[LDA] Zn4HgS5 (space group I-4m2): elastic modulus C13 = 71.48 GPa, elastic modulus C33 = 110.9 GPa, elastic modulus C44 = 35.56 GPa, Voigt-Reuss-Hill Poisson ratio ν_VRH = 0.349, longitudinal wave speed cL in a polycrystal = 4.811 km s⁻¹, vt (polycrystal) = 2.317 km s⁻¹
[GGA-PBE] Mn2MoP12 (space group C2/c, #15): max. atomic spin moment ms = 0.000 μ_B
[GGA-PBEsol] GdRu4Ga8 (space group I4/mmm), -1.5% biaxial strain in the (001) plane: DOS near EF (about ±0.4 eV) = 0.641 states/eV per atom, spin polarisation of the electronic states near the Fermi level = -0.55 %, max. atomic spin moment ms = 6.784 μ_B, ΔE vs. the undeformed cell = 5.541 meV per atom, average in-plane stress (tensile positive) = -3.983 GPa
[GGA-PBEsol] As2BIn2Sb (space group Imm2, #44): Debye temperature from elastic wave velocities = 283.8 K